Computed values

We ran r2SCAN+rVV10 on KNaAl2Br8 [No. 148] and found that its main component V_zz of the EFG tensor at K is -0.26 ×10²¹ V/m², its EFG asymmetry parameter η at the K site is 0.00, its magnitude of e²qQ/h at the K site is 0.375 MHz, its frequency of the uppermost K NQR line is 0.187 MHz, its main component V_zz of the EFG tensor at Na is -0.086 ×10²¹ V/m² and its EFG asymmetry parameter η at the Na site is 0.00.
When SrNiPdSb2 [P4/nmm] is calculated with DFT-r2SCAN, the main component V_zz of the EFG tensor at Sr is 1.61 ×10²¹ V/m², the EFG asymmetry parameter η at the Sr site is 0.00, the magnitude of e²qQ/h at the Sr site is 11.9 MHz, the frequency of the uppermost Sr NQR line is 1.98 MHz, the main component V_zz of the EFG tensor at Ni is -0.97 ×10²¹ V/m² and the EFG asymmetry parameter η at the Ni site is 0.00.
We ran DFT-r2SCAN on Mg8Pt2Sn [No. 12] and found that its main component V_zz of the EFG tensor at Sn is 6.82 ×10²¹ V/m² and its EFG asymmetry parameter η at the Sn site is 0.35.
We ran DFT-r2SCAN on LiAc3B2O8 [P-3m1] and found that its main component V_zz of the EFG tensor at Li is -0.13 ×10²¹ V/m², its EFG asymmetry parameter η at the Li site is 0.00, its magnitude of e²qQ/h at the Li site is 0.125 MHz, its frequency of the uppermost Li NQR line is 0.063 MHz, its main component V_zz of the EFG tensor at B is -0.49 ×10²¹ V/m² and its EFG asymmetry parameter η at the B site is 0.00.
When C10H18Cl2CoN6 [P-1] is calculated with r2SCAN+rVV10, the main component V_zz of the EFG tensor at Co is -5.59 ×10²¹ V/m², the EFG asymmetry parameter η at the Co site is 0.17, the magnitude of e²qQ/h at the Co site is 56.7 MHz and the frequency of the uppermost Co NQR line is 12.1 MHz.
When CaTaNbIr2 [No. 119] is calculated with DFT-r2SCAN, the main component V_zz of the EFG tensor at Ca is 1.25 ×10²¹ V/m², the EFG asymmetry parameter η at the Ca site is 0.00, the magnitude of e²qQ/h at the Ca site is 1.23 MHz, the frequency of the uppermost Ca NQR line is 0.263 MHz, the main component V_zz of the EFG tensor at Ta is 26.0 ×10²¹ V/m² and the EFG asymmetry parameter η at the Ta site is 0.00.
When BiSe2Br4 [No. 2] is calculated with r2SCAN+rVV10, the main component V_zz of the EFG tensor at Bi is 6.85 ×10²¹ V/m², the EFG asymmetry parameter η at the Bi site is 0.15, the magnitude of e²qQ/h at the Bi site is 69.9 MHz and the frequency of the uppermost Bi NQR line is 11.6 MHz.
When CaRh4Sb12 [No. 204] is calculated with DFT-r2SCAN, the main component V_zz of the EFG tensor at Ca is 0.00 ×10²¹ V/m², the main component V_zz of the EFG tensor at Rh is -0.96 ×10²¹ V/m², the EFG asymmetry parameter η at the Rh site is 0.00, the main component V_zz of the EFG tensor at Sb is -13.8 ×10²¹ V/m², the EFG asymmetry parameter η at the Sb site is 0.41 and the magnitude of e²qQ/h at the Sb site is 182 MHz.
When Sc6CuAg5 [No. 71] is calculated with DFT-r2SCAN, the main component V_zz of the EFG tensor at Cu is 0.41 ×10²¹ V/m², the EFG asymmetry parameter η at the Cu site is 0.46, the magnitude of e²qQ/h at the Cu site is 2.17 MHz and the frequency of the uppermost Cu NQR line is 1.12 MHz.
We ran r2SCAN+U on Ti2WO6 [No. 12] and found that its main component V_zz of the EFG tensor at Ti is 1.41 ×10²¹ V/m², its EFG asymmetry parameter η at the Ti site is 0.55, its magnitude of e²qQ/h at the Ti site is 8.42 MHz, its frequency of the uppermost Ti NQR line is 1.75 MHz, its main component V_zz of the EFG tensor at W is -18.3 ×10²¹ V/m² and its EFG asymmetry parameter η at the W site is 0.69.
We ran r2SCAN+rVV10 on Cs3Ca2At2Cl5 [No. 139] and found that its main component V_zz of the EFG tensor at Ca is 0.28 ×10²¹ V/m², its EFG asymmetry parameter η at the Ca site is 0.00, its magnitude of e²qQ/h at the Ca site is 0.280 MHz, its frequency of the uppermost Ca NQR line is 0.060 MHz, its main component V_zz of the EFG tensor at At is 17.6 ×10²¹ V/m² and its EFG asymmetry parameter η at the At site is 0.00.
We ran DFT-r2SCAN on Sc2Mn3Ni [No. 194] and found that its main component V_zz of the EFG tensor at Sc is 1.30 ×10²¹ V/m², its EFG asymmetry parameter η at the Sc site is 0.12, its magnitude of e²qQ/h at the Sc site is 6.92 MHz, its frequency of the uppermost Sc NQR line is 1.48 MHz, its main component V_zz of the EFG tensor at Mn is -2.49 ×10²¹ V/m² and its EFG asymmetry parameter η at the Mn site is 0.28.